DFT results

We ran r2SCAN meta-GGA on MnP-type IrSi (Pnma) and found that its G is 96 GPa and its Young's modulus is 252 GPa.
When Er$_{2}$(CN$_{2}$)NBr (Cmmm) is calculated with G0W0@r2SCAN (remark: 4f levels left out), the theoretical E$_{g}$^QP (G₀W₀) is 3.32 eV.
When zirconium niobium boride (ZrNbB$_{2}$) (Amm2) is calculated with r2SCAN+rVV10, the magnetic moment is 0.0 μB/atom.
When a (101) slab of lithium tin sulfide (Li$_{2}$SnS$_{3}$) (C2/c) is calculated with r2SCAN+rVV10, the surface energy per unit area is 0.5 J/m².
We ran r2SCAN meta-GGA on BaMn3O6 (C2) and found that its theoretical energy band gap is 0.2 eV.
We ran r2SCAN+rVV10 on AgIn$_{2}$AsS$_{2}$ (I$\bar{4}$m2) and found that its atomic volume is 26 Å^3/atom.
We ran DFT (PBEsol) on strontium ruthenium arsenide (SrRu$_{2}$As$_{2}$) (I4/mmm) and found that its magnetic moment is 0.0 μB/atom.
We ran r2SCAN+rVV10 on ordered Hg$_{0.8}$Cd$_{0.2}$Te$_{0.2}$Se$_{0.8}$ (R3m) and found that its ρ$_{calc}$ is 7.52 g/cm3, its energy relative to competing phases is 26 meV per atom, its E$_{coh}$ is 2.06 eV per atom and its DOS at E$_{F}$ is 0.03 per eV per atom.